At the mBEEF level, MoSn2 (space group I4/mcm, tetragonal) shows an average volume per atom of 20.3 Å^3/atom.